With SOGGA11, we obtain for MnNi14As in P4/mmm an electronic density of states near the Fermi level (within about 0.4 eV) of 1.532 states/eV per atom, a spin polarization near EF of -28.46 % and a largest atomic spin magnetic moment of 2.989 μB.
With HSE06, we obtain for Mg2Pt9Sn in P4/mmm an electronic density of states near the Fermi level (within about 0.4 eV) of 0.542 states/eV per atom.
With r2SCAN, we obtain for a neutral Rh antisite on the Ru site (Rh_Ru) in TaRu2Rh in P4/mmm (32-atom host supercell) an electronic density of states near the Fermi level (within about 0.4 eV) of 0.880 states/eV per atom.
Calculations on ordered Mg0.25Zn0.75LaSn in C2/m with r2SCAN+SOC yield an electronic density of states near the Fermi level (within about 0.4 eV) of 0.481 states/eV per atom and an energy of mixing ΔE_mix (reference states: MgLaSn and ZnLaSn, both in space group I4/mmm) of 3.431 meV atom⁻¹.
Calculations on Ti6ZnGa in Pm-3 with MS-B86bl yield an electronic density of states near the Fermi level (within about 0.4 eV) of 1.098 states/eV per atom.
Calculations on In3Te4 in R-3m with rVV10 yield an electronic density of states near the Fermi level (within about 0.4 eV) of 0.331 states/eV per atom.
With PBEsol, we obtain for Sn14SiC in I-42m an electronic density of states near the Fermi level (within about 0.4 eV) of 0.200 states/eV per atom and an energy of mixing ΔE_mix (reference states: Sn7Si and Sn7C, both in space group P-4m2) of -20.26 meV atom⁻¹.
Calculations on Cd substituting for Zn in La2FeZnC in P4/mmm (1 in 6) with HSE06 (remark: doubtful: the cells may be in different spin or electronic states, so their differences needn't come from the stated change) yield an electronic density of states near the Fermi level (within about 0.4 eV) of 0.556 states/eV per atom.
Calculations on Si on the Al site (Si_Al) (site 3 of 7) in CuAl3 in P-3m1 (2.08% Si doping) with LDA yield an electronic density of states near the Fermi level (within about 0.4 eV) of 0.356 states/eV per atom.
Calculations on a neutral Au vacancy (site 1 of 4) in Au4Ag5InSn2 in P3m1 (48-atom cell) with MS-PBEl yield an electronic density of states near the Fermi level (within about 0.4 eV) of 0.311 states/eV per atom.
Calculations on Mn substituting for Co (site 1 of 2) in C14 TaCo2 in P63/mmc (1 in 24) with PBEsol yield an electronic density of states near the Fermi level (within about 0.4 eV) of 1.364 states/eV per atom, a spin polarization near EF of -1.46 %, a total magnetization of the cell of 2.917 μB and a largest atomic spin magnetic moment of 0.870 μB.
With LDA, we obtain for Pt2Sn3 in P63/mmc an electronic density of states near the Fermi level (within about 0.4 eV) of 0.322 states/eV per atom.
Calculations on Hf substituting for Ta in TaZn2Al5 in C2/m (1 in 4) with r2SCAN yield an electronic density of states near the Fermi level (within about 0.4 eV) of 0.339 states/eV per atom.
Calculations on PtPbAsO6 in P312 with PBEsol yield an electronic density of states near the Fermi level (within about 0.4 eV) of 0.396 states/eV per atom.
Calculations on Ir substituting for Rh in RhPt3 in I4/mmm (1 in 8) with mBEEF yield an electronic density of states near the Fermi level (within about 0.4 eV) of 1.508 states/eV per atom.
With PBEsol, we obtain for Cu2PbTe3 in Cm an electronic density of states near the Fermi level (within about 0.4 eV) of 0.529 states/eV per atom.
Calculations on Pt substituting for Ir in A15 V3Ir in Pm-3n (12.5% Pt) with vdW-DF yield an electronic density of states near the Fermi level (within about 0.4 eV) of 0.893 states/eV per atom.
Calculations on CaMg6In4 in P-6m2 with SCAN+rVV10 yield an electronic density of states near the Fermi level (within about 0.4 eV) of 0.355 states/eV per atom.
With PBEsol, we obtain for Pb on the In site (Pb_In) in ordered In0.5Al0.5Sb in Cm (1 in every 9 substituted) an electronic density of states near the Fermi level (within about 0.4 eV) of 0.410 states/eV per atom.
Calculations on the neutral Sn self-interstitial (Sn_i) in Mg4GaSn3 in P4/mmm (32-atom host supercell) with r2SCAN (remark: doubtful) yield an electronic density of states near the Fermi level (within about 0.4 eV) of 0.406 states/eV per atom.
Calculations on a neutral Au vacancy (next to 1 Au, 5 Hf and 4 Rh) in Hf2RhAu3 in P4mm (24-atom cell) with optB88-vdW yield an electronic density of states near the Fermi level (within about 0.4 eV) of 0.459 states/eV per atom.
With HSE06, we obtain for Zr substituting for Ta in TiTaNbRu3 in P4mm (1 in 4) an electronic density of states near the Fermi level (within about 0.4 eV) of 0.518 states/eV per atom.
Calculations on AgCu6 in R-3 with v2-sregTM yield an electronic density of states near the Fermi level (within about 0.4 eV) of 0.298 states/eV per atom.
Calculations on Fe5W3B8 in C2 with r2SCAN yield an electronic density of states near the Fermi level (within about 0.4 eV) of 0.424 states/eV per atom, a spin polarization near EF of -16.39 %, a largest atomic spin magnetic moment of 2.405 μB and an energy of mixing ΔE_mix (reference states: WB and FeB, both in space group I41/amd) of 52.55 meV atom⁻¹.
With r2SCAN, we obtain for Co2Ni5Ir in I4/mmm an electronic density of states near the Fermi level (within about 0.4 eV) of 0.960 states/eV per atom, a spin polarization near EF of -63.10 % and a largest atomic spin magnetic moment of 2.051 μB.
Calculations on a neutral Sn-site vacancy (V_Sn) (site 3 of 3) in ordered Sn0.375Ge0.625 in Cm (32-atom host supercell) with HSE06 yield an electronic density of states near the Fermi level (within about 0.4 eV) of 0.129 states/eV per atom.
With HSE06, we obtain for Si on the Sb site (Si_Sb) in Mg2RhNiSb2 in C2/c (1 in every 8 substituted) an electronic density of states near the Fermi level (within about 0.4 eV) of 0.361 states/eV per atom.
With LDA, we obtain for AuAgIn in P3m1 (remark: doubtful) an electronic density of states near the Fermi level (within about 0.4 eV) of 0.286 states/eV per atom.
Calculations on a neutral Sn vacancy (site 1 of 3) in Ca2IrSn8 in P4/mmm (33-atom cell) with HSE06 yield an electronic density of states near the Fermi level (within about 0.4 eV) of 0.349 states/eV per atom.
Calculations on a neutral Cu antisite on the Te site (Cu_Te) in Sc6CuTe2 in P-62m (27-atom host supercell) with r2SCAN yield an electronic density of states near the Fermi level (within about 0.4 eV) of 1.146 states/eV per atom.
With HSE06, we obtain for LaIrAl in Pnma an electronic density of states near the Fermi level (within about 0.4 eV) of 0.481 states/eV per atom.
With HSE06, we obtain for S on the Se site (S_Se) (site 3 of 4) in HfZr2TaSe8 in P2/m (1 in every 16 substituted) an electronic density of states near the Fermi level (within about 0.4 eV) of 0.237 states/eV per atom.